Simulation summary

According to HSE06, N on Si's site with added H near the SiO2/Si(001) interface, model 3 (3.9 Å into the Si from interface 1) (remark: one site in one model; not checked against measurements) has a binding energy (positive if bound) relative to interstitial H 8.3 Å into the Si (Fermi level at the VBM of Si) of 1.88 eV, a binding energy (positive if bound) relative to interstitial H 8.3 Å into the Si (Fermi level at mid-gap of Si) of 2.44 eV and a binding energy (positive if bound) relative to interstitial H 8.3 Å into the Si (Fermi level at the CBM of Si) of 1.82 eV.